Ga$_3$NAsSb (Imm2, orthorhombic) was studied in HSE06 hybrid DFT, where its theoretical band gap equals 0.00 eV. Within DFT (PBEsol), ordered Cd$_{0.25}$Zn$_{0.75}$Se$_{0.25}$S$_{0.5}$Te$_{0.25}$ (Imm2, orthorhombic) is found to have a volume of 23.4 Å³/atom. A neutral W vacancy in Be12W (I4/mmm) (52-atom cell, Be-rich) was studied in DFT (PBEsol), where its defect formation energy equals 1.82 eV. Within DFT (PBEsol), Pb$_4$CdTe$_5$ (C2/m, monoclinic) (remark: doubtful: it relaxed to a cell whose proportions differ from the given one's by over 8%) is found to have a volume of 32.0 Å³/atom.